Q: What does PBEsol on HSE06 geometries give for a sodium atom occupying a hafnium lattice site in monoclinic hafnium oxide in P21/c, #14 (charge -2, spin 1/2, about C1 symmetry, nucleus: Hf with 7 O at 1.94 to 2.28 Å, 2.1 Å from the atom with the most spin) (remark: this charge is never the stable one; the isotropic part lacks core polarization)?
A: The isotropic ¹⁷⁷Hf hyperfine coupling a is -15.9 MHz and the axial ¹⁷⁷Hf hyperfine coupling b (A∥ = a + 2b) is 1.82 MHz.